Calculated properties

When Hf on In's site next to a vacancy of O in bixbyite In2O3 (Ia-3) (on the In site with 6 O neighbours at a mean 2.19 Å, net spin 1 μB at charge +2 and 0 μB at charge +1) is calculated with HSE06 (remark: the pair isn't bound at some charges; the host also self-traps holes; such barriers missed their lab check, and real ones can be far lower), the classical hole trapping barrier from configuration-coordinate potential energy curves, defect charge +1 before capture is 0.64 eV.
We ran RPBE//rev-vdW-DF2 on the reaction AlCl* + H* → Al* + HCl* on Al/Ru-terminated RuAl(110) (remark: this method puts whole depositions too far uphill) and found that its reaction energy E_rxn, non-interacting separate adsorbates is 2.20 eV.
When an O atom (bonded to 1 In and 2 Ga; 3.16 Å from the defect) at an O vacancy (charge +2; the missing O was bonded to 1 In and 2 Ga; nearest metals Ga at 2.4 Å, In at 2.5 Å, Ga at 2.5 Å, In at 3.1 Å and Ga at 3.6 Å) in indium gallium oxide (amorphous, 1 In per 2 Ga) is calculated with HSE06 on r²SCAN geometries (remark: such values missed their lab check; a learned potential made the glass; includes a lasting rearrangement of the glass), the nuclear quadrupole coupling constant C_Q of ¹⁷O is 6.11 MHz.
We ran RPBE on vacancy-trapped fluorine in Co (cobalt metal) (P6_3/mmc, #194) (FM, equilibrium vacancies, p(HF) = p(H2) = 1 bar, compound formation neglected) (remark: not checked against measurements) and found that its log10 of the fluorine solubility (atoms per host atom) at 100 °C is -49.1, its log10 of the fluorine solubility (atoms per host atom) at 400 °C is -28.8 and its log10 of the fluorine solubility (atoms per host atom) at 800 °C is -19.2.
We ran rev-vdW-DF2//r²SCAN+rVV10 on the reaction O-SiH2(NHtBu)* + OH → O-SiH(NHtBu)* + H2O (hydrogen abstraction by a radical; following O-H* + SiH2(NHtBu)2 → O-SiH2(NHtBu)* + tBuNH2; the grafted Si is bonded to one O of the surface) on α-cristobalite SiO2(101) surface with 4.9 single silanol groups/nm² (1.63 nm² supercell) (remark: not checked against measurements; no saddle was found) and found that its effective barrier with desorption included (largest climb from any state to a later one along the reaction path) is 0.16 eV.
When Si(CH3)2(CHCH2) adsorbed on the Al/Cu-terminated (001) surface of η2-CuAl, indexed with b < c < a is calculated with optB88-vdW//rev-vdW-DF2 (remark: the same calculation in rev-vdW-DF2 missed its lab check), the formation energy w.r.t. CH4(g) + SiH4(g) + H2(g) is 1.12 eV.
We ran r²SCAN on B on C's site next to B on Si's site in 3C-SiC (F-43m) (3C polytype, charge +1, C3v symmetry, local vibrational mode: the highest of 2, degenerate, in a phonon gap) (remark: may depend on the cell's size and k-points) and found that its lesser of the fractional contributions to the mode kinetic energy from the 2 C neighbours 1.65 Å away from the B of the defect is 0.04.
When InAs (F-43m) with Al replacing 1.56% of the In atoms (2.8×10²⁰ cm⁻³) (non-SOC calculation, ordered array of charge-neutral dopants, undoped r2SCAN+rVV10 cell parameters) is calculated with r²SCAN (remark: not checked against measurements), the Ω_cell × rms electron–dopant matrix element Mkk′ for k and k′ 0.45 Å⁻¹ apart at 1.25 eV from the band edge is 28 eV Å³.
We ran LAK ΔSCF on r²SCAN geometries on a Zn atom (neighbours O at 1.97, 2.00 and 2.00 Å; H at 1.67 Å; nearest metal Zn at 3.02 Å; 1.67 Å from the defect) at an O vacancy holding two H (charge 0; as two H on metals; the missing O was bonded to 2 In and 2 Zn; nearest metals In at 2.0 Å, Zn at 2.1 Å, Zn at 2.2 Å, In at 2.9 Å and Ga at 3.1 Å) in amorphous multicomponent oxide with In, Ga and Zn cations in a mole ratio of 1:1:4 (remark: not checked against measurements; a learned potential made the glass) and found that its Zn 2p core-level binding energy shift relative to the Zn average in the defect-free film is 0.28 eV.
When the band of the O-H stretch of weakly hydrogen-bonded OH bonded to two Al (the lower in wavenumber of 2 such; one mode per cell) at the reacting site before the step O-SiMe3* + TiCl4 → O-TiCl3* + SiMe3Cl (earlier: SiMe3(NMe2) binds at O-H and loses NMe2 as HNMe2) on hydroxylated α-Al2O3(0001), with 15.3 bridging OH per nm² (1.4 nm² cell) is calculated with PBEsol, the d_avg of the bonds involved in the stretching mode is 0.969 Å.
We ran transition-state theory on r²SCAN+rVV10 with RPBE's prefactor on a Cr adatom on Fe(100) (remark: this method missed its lab check on barriers; functionals disagree on its spin; the prefactor is assumed, and may be tenfold off) and found that its single-path rate of place exchange between adatom and surface atom at 25 °C is 0.0021 s⁻¹, its single-path rate of place exchange between adatom and surface atom at 100 °C is 2.2 s⁻¹, its single-path rate of place exchange between adatom and surface atom at 250 °C is 5700 s⁻¹ and its single-path rate of place exchange between adatom and surface atom at 400 °C is 450000 s⁻¹.
We ran HSE06-D3(BJ)//r²SCAN+rVV10 on the reaction Ni(C2H5)* + F* → Ni vacancy + NiF(C2H5)(g) at a top Ni atom (originally bonded to 5 F) on (110) surface of NiF2 (1.20 nm² surface cell) (remark: not checked against measurements; another spin state is close in energy) and found that its etch product desorption energy is 4.13 eV.
We ran r²SCAN molecular dynamics on the S primary knock-on atom (PKA) in WS2 (tungsten disulphide) (2H form, one trajectory with 9.09 eV transferred to an atom bound to 3 tungsten atoms, supercell of 150 atoms at 0 K on the r2SCAN+rVV10 lattice, initial momentum approx. 3° off [000-1] and 128° off the direction toward a bonded neighbour, its line passing 0.2 Å from the W site 4.7 Å further on) and found that its E_kin of the PKA at 42.52 fs is 0.42 eV, its E_kin of the PKA at 58.44 fs is 0.14 eV, its E_kin of the PKA at 90.29 fs is 0.46 eV, its E_kin of the PKA at 132.76 fs is 0.03 eV, its E_kin of the PKA at 196.1 fs is 0.10 eV and its E_kin of the PKA at 296.95 fs is 0.49 eV.
When the Hf-S pair (HfAl–SN) in wurtzite aluminium nitride (P6_3mc, #186) (most favourable atomic arrangement for each defect charge) is calculated with HSE06 (remark: not checked against measurements), the lowest eigenvalue of the elastic dipole tensor in charge state 0 (positive for lattice expansion) is 26.1 eV, the P2 (q = 0), elastic dipole tensor eigenvalue with P1 ≤ P2 ≤ P3 (positive for expansion) is 28.9 eV and the P1 in the 0 charge state (elastic dipole principal values ordered P1 ≥ P2 ≥ P3, positive for dilatation of the crystal) is 28.9 eV.
When an unsupported (111) film with a thickness of 0.71 nm, made of Au (gold) (Fm-3m, #225) (3-atomic-layer slab, ordered O adsorption on the top side at a coverage of 6.8 × 10¹⁴ atoms/cm², conduction along [1-21] at 300 K) is calculated with PBEsol on rescaled r²SCAN geometries (remark: not checked against measurements; partly reconstructed from the ideal cut), the ballistic electrical conductance per unit width with a rigid -0.2 eV shift of the Fermi level is 4.86 G₀/nm, the ballistic electrical conductance per unit width with a rigid -0.1 eV shift of the Fermi level is 4.96 G₀/nm, the ballistic electrical conductance per unit width with a rigid +0.1 eV shift of the Fermi level is 5.00 G₀/nm and the ballistic electrical conductance per unit width with a rigid +0.2 eV shift of the Fermi level is 5.00 G₀/nm.
We ran RPBE at r²SCAN's lattice on Ga on Si's site next to interstitial Li in diamond cubic Si (Fd-3m) (charge 0, C3v symmetry) and found that its bond length r(Li–Ga) at the defect centre (64-site cell, one-point Brillouin-zone sampling) is 2.399 Å.
We ran r²SCAN+rVV10//rev-vdW-DF2 on BH2 adsorbed on Mo(110) with a precoverage of 4.5 N(CH3)2 nm⁻² (surface cell area 1.12 nm²) (remark: the same calculation in rev-vdW-DF2 missed its lab check on clean surfaces; the layer rearranges into a higher form than its reference, and a lower one may exist) and found that its formation energy with BH3(g) and H2(g) as reference states is -2.08 eV and its weakening of adsorption relative to the clean surface (positive if weaker) is 0.58 eV.
When the band of the rock of CH2 bonded to C and N (mixed with the rock of CH3 bonded to C; 2 modes per cell) at the reacting site after the step Si-H* + Hf(NEtMe)4 → Si-Hf(NEtMe)3* + HNEtMe on Si0.5Ge0.5(100)-(2×1), with one H on each dimer atom (1.2 nm² cell) is calculated with PBEsol (remark: one random arrangement of the alloy; the product may have lower forms), the intensity-weighted mean harmonic frequency is 764 cm-1.
We ran BEEF-vdW on rev-vdW-DF2 geometries on an ordered monolayer of the carboxylic acid C5H10O2 (R-COOH → RCOO* + ½ H2, R = butyl) on bare Al(111) (4.84 molecules per nm², 1 per cell) (remark: not checked against measurements) and found that its work function of the bare surface is 4.32 eV.
We ran optB88-vdW//rev-vdW-DF2 on single O atom adsorbed on Ru(10-15) with 1.8 preadsorbed C6H5CH2CH3 per nm² (1.69 nm² cell, PhEt: ethylbenzene) (remark: the same calculation in rev-vdW-DF2 missed its lab check on clean surfaces) and found that its formation energy with H2O(g) and H2(g) as reference states is -0.90 eV.
We ran optB88-vdW//rev-vdW-DF2 on CH2NCH2(ads) → CH2NCH(ads) + H(ads) on Al-terminated Ni2Al3(10-11) (remark: the same calculation in rev-vdW-DF2 missed its lab check) and found that its activation energy (Ea) relative to the adsorbed reactant state is 0.74 eV.
When Pd on Mg's site in MgZnSe2 (P-4m2) (an ordered alloy) is calculated with G0W0@r²SCAN + r²SCAN+rVV10 relaxation energies (remark: less sure for a partly filled d or f shell; a charge may not be stable; the host's gap may be too narrow; not converged with the cell's size; not checked against measurements), the (2−/−) thermodynamic transition level above the valence band edge is 3.41 eV.
When P42/nmc tetragonal ZrO2:(Y,H), Y on 6.25% of cation sites, H on 3.12% of anion sites (no applied stress, one SQS realization with cell contents Zr30Y2O62H2) is calculated with r²SCAN (remark: not checked against measurements), the short lattice constant of the pseudocubic cell is 5.104 Å, the intermediate pseudo-cubic cell parameter is 5.108 Å and the longest pseudocubic axis is 5.224 Å.
We ran HSE06-D3(BJ)//r²SCAN+rVV10 on the reaction Hf* + 4 F* + CO(g) → HfF4(CO)(g) at the added Hf atom (originally bonded to 6 F) on (100) HfF4 with one additional HfF4 unit (1.52 nm² surface cell) (remark: not checked against measurements) and found that its overall reaction energy per atom removed is 1.38 eV.
We ran r²SCAN+rVV10 with PBEsol's Born charges and ε∞ on the 8-formula-unit perovskite CaTiO3 cell containing 1 In in place of Ti and 1 H on interstitial sites (most favorable arrangement found, cell and ions relaxed, space group P1, pseudo-cubic axes with a ≤ b ≤ c, monodomain fixed-strain response at 0 K) (remark: this method missed its lab check; the cell is polar, so this may be a frozen ferroelectric's response; r2SCAN+rVV10 overestimates undoped CaTiO3's permittivity) and found that its lowest principal static k-value is 49.4, its intermediate principal static dielectric constant is 70.4 and its maximum static dielectric eigenvalue ε_max is 215.
We ran binary-encounter-Bethe (BEB) theory on G0W0 levels//ωB97X-D3(BJ) on gaseous PCl2(NiPr2) (name: dichloro(diisopropylamino)phosphine) (remark: not checked against measurements) and found that its 70 eV total electron ionisation (EI) cross-section is 30.0 Å², its 100 eV total electron ionisation (EI) cross-section is 28.9 Å², its 200 eV total electron ionisation (EI) cross-section is 22.5 Å², its 500 eV total electron ionisation (EI) cross-section is 13.0 Å² and its 1000 eV total electron ionisation (EI) cross-section is 7.81 Å².
We ran r²SCAN+rVV10 on a top Ti atom (originally bonded to 4 O and 2 F) carrying 2 NH3 on (101) facet of anatase TiO2, fluorinated with 10.3 F per nm² (1.16 nm² surface cell) (remark: a state may be metastable) and found that its Ti Bader charge is 2.39 e, its total Bader charge on the ligands is 0.34 e, its outward relaxation of the Ti atom is 0.72 Å, its smallest bond length linking the titanium atom to the surface is 2.01 Å and its number of unbroken bonds between the Ti atom and the surface is 4.
We ran rev-vdW-DF2 on Cl adatom on Cl-precovered (9.1 per nm²), Si-terminated NbSi2(10-12) (surface cell area 1.53 nm²) (remark: this method missed its lab check on clean surfaces; the surface itself rearranges; the layer rearranges into a higher form than its reference, and a lower one may exist; the layer has a lower arrangement that the search missed; the search may have missed a lower arrangement of the layer; may include a further rebuilding of the surface) and found that its adsorption energy ΔE_ads (exothermic negative) is -3.34 eV and its weakening of adsorption relative to the clean surface (positive if weaker) is 0.39 eV.
We ran HSE06-D3(BJ)//r²SCAN+rVV10 on the etch step (*N)(*O)2Si(NH2) + HF(g) + H2O(g) → (*N)(*O)SiF(NH2) + *OH + H2O(g) (HF breaking the Si-O back bond, with H2O as the proton's relay) on NH2/OH/NH-terminated a-Si2N2O (1.7, 3.4 and 3.4 groups/nm², respectively) (Si site, starting coordination 2 O (1.63, 1.64 Å) + 2 N (1.71, 1.72 Å), rupture of the 1.63 Å bond, lateral cell area 1.18 nm²) (remark: not checked against measurements; one patch of a glass that a learned potential made; one site of one small amorphous model; the surface is metastable, as it has a lower form) and found that its co-adsorption energy of the two reactant molecules (negative if bound) is -1.60 eV and its ΔE_rxn (separated reactants → separated products, best site found) is -0.61 eV.
We ran PBEsol on polar orthorhombic (Pca21) Hf0.75Zr0.25O2 with Ba on 3.12% of the cation sites and compensating vacancies on 1.56% of the O sites (stress-free, one quasi-random Hf23Zr8BaO63 cell, uniform polarization reversal through the tetragonal structure) (remark: the same calculation in r2SCAN+rVV10 missed its lab check; real films switch at far lower fields) and found that its homogeneous-switching coercive field from the path's steepest slope, forward is 13.1 MV/cm and its intrinsic coercive field from max. dE/dP along the path, backward switching is 8.2 MV/cm.
We ran HSE06 ΔSCF on r²SCAN+rVV10 geometries on an O atom (bonded to H and C, and to Zr of the surface; donating an H bond to O) of intact adsorbed CF3COOH on bare monoclinic ZrO2(-111) (coverage 0.75 per nm²) (remark: its lab check passed, but had no case like this; at best metastable, as a reacted form is lower; a bond of the surface opens) and found that its binding energy Eb of the oxygen 1s level with respect to the vacuum level of the surface without adsorbates (calibrated to one measured line) is 537.97 eV and its oxygen 1s core-electron binding energy shift (ΔCEBE) from the same level in the substrate is 2.79 eV.
When an O atom (bonded to 3 In and 1 Ga at 1.99 to 2.30 Å) in amorphous multicomponent oxide with In, Ga and Zn cations in a mole ratio of 2:3:1 (undefected host, quenched structure no. 5) is calculated with HSE06 on r²SCAN geometries (remark: such values missed their lab check; a learned potential made the glass; the sign means little, as η is near 1), the nuclear quadrupole coupling constant C_Q of ¹⁷O is -2.12 MHz.